Task: estimate the r²SCAN+rVV10 result for IrTe<sub>7</sub>Br<sub>7</sub> (P-1, #2).
Answer: formation energy -0.34 eV/atom

Q: What does DFT-r2SCAN give for EuAuIn4 (Cmcm)?
A: The formation energy is -0.48 eV/atom.

Task: estimate the DFT-r2SCAN result for Rb<sub>2</sub>Sr(CO<sub>3</sub>)<sub>2</sub> (R-3m, #166).
Answer: formation energy -2.14 eV/atom

Task: estimate the DFT-r2SCAN result for Y<sub>3</sub>Ni<sub>2</sub>PdIn<sub>3</sub> (P-62m, #189).
Answer: formation energy -0.65 eV/atom

Q: What does DFT-r2SCAN give for ternary skutterudite Ge<sub>3</sub>Ir<sub>2</sub>Se<sub>3</sub> (R-3, #148)?
A: The formation energy is -0.52 eV/atom.

Q: What does r²SCAN+U give for Ra<sub>2</sub>NiTaO<sub>6</sub> (Fm-3m, #225)?
A: The formation energy is -2.65 eV/atom.

Task: estimate the DFT-r2SCAN result for Sc3NTe3 (P21/c).
Answer: formation energy -1.57 eV/atom

Q: What does r²SCAN+rVV10 give for C9H11N3O2S (P-1)?
A: The formation energy is -0.18 eV/atom.

Task: estimate the DFT-r2SCAN result for Ag<sub>3</sub>Zn<sub>3</sub>Al<sub>2</sub> (C2/m, #12).
Answer: formation energy 0.01 eV/atom

Task: estimate the DFT-r2SCAN result for HfFeAl (Amm2, #38).
Answer: formation energy -0.39 eV/atom

Q: What does DFT-r2SCAN give for Sr2Ag3In6 (P-62m)?
A: The formation energy is -0.34 eV/atom.

Task: estimate the DFT-r2SCAN result for AuGe<sub>13</sub>Si<sub>17</sub>P (P1, #1).
Answer: formation energy 0.03 eV/atom